Formula & Symmetry & System & Method & Onset of strong absorption (10 per μm) [eV] & Reflectance at 589 nm [%] & Refractive index at 589 nm & Extinction coefficient at 589 nm & Refractive index at 193 nm & Extinction coefficient at 193 nm & observed \\
\hline
K$_6$OSe$_2$ & P$\bar{3}$m1, trigonal & - & DFT-LDA & 2.716 & 16.16 & 2.322 & 0.207 & 0.914 & 1.171 & - \\
zinc-blende Si$_{0.5}$Sn$_{0.5}$ & - & - & TASK & 2.144 & 40.86 & 4.508 & 0.391 & 0.935 & 2.584 & - \\
LiSc2NbO6 & R3 & - & HSE06 hybrid DFT & 5.677 & 11.05 & 1.996 & 0.000 & 2.635 & 0.769 & - \\
beta-SSn & Cmcm, orthorhombic & +1.6% uniaxial strain along [010], other dimensions held & HSEsol & 1.620 & 47.10 & 4.965 & 1.399 & 1.349 & 2.150 & unstrained SSn (orthorhombic): refractive index 3.6 (single crystal, infrared, extrapolated to zero wavelength, excluding lattice and free-carrier parts, infrared reflection) \\